Simulation summary

monoclinic Au₃Pd₂Sn₂ (#12) by r2SCAN => bulk modulus 117 GPa
tetragonal ordered Hf₀.₅Zr₀.₅Fe (#123) by r2SCAN => magnetic moment 0.00 μB per atom
orthorhombic ordered Ba₀.₅Ca₀.₅Ge (#62) by r2SCAN => states at the Fermi level 0.24 per eV per atom
Rh17Ge22 (I-42d) by r2SCAN => electrons per atom (filled shells, Rh 4d) 8.4, band centre from the Fermi level (filled shells, Rh 4d) -3.54 eV, electrons per atom (filled shells, Ge 4s) 1.5, band centre from the Fermi level (filled shells, Ge 4s) -9.25 eV, electrons per atom (filled shells, Ge 4p) 2.5, band centre from the Fermi level (filled shells, Ge 4p) -4.15 eV